Calculated properties

At the HISS level, Au4 Cu1 Pd3(010) (#12) (8.0 Å thick layer) shows a calculated bandgap of 0.00 eV.
At the r²SCAN+rVV10 level, orthorhombic-II HfO$_{2}$(010) (8.2 Å thick layer) shows a surface energy γ of 1.86 J m⁻².